Calculated properties

[r2SCAN-D4//PBE0-D3(BJ)] gas-phase reaction AlH2(Me-amd) → AlH2 + Me-amd, Me-amd: N,N'-dimethylacetamidinate (remark: not checked against measurements): enthalpy change for the reaction at 298 K = 477.2 kJ/mol